Crystal & Space group & Functional & Cell volume per atom [A^3/atom] \\
\hline
V2MoAu & P4/mmm & PBEsol & 14.5 \\
WTe3O12 & R-3 & PBEsol & 11.9 \\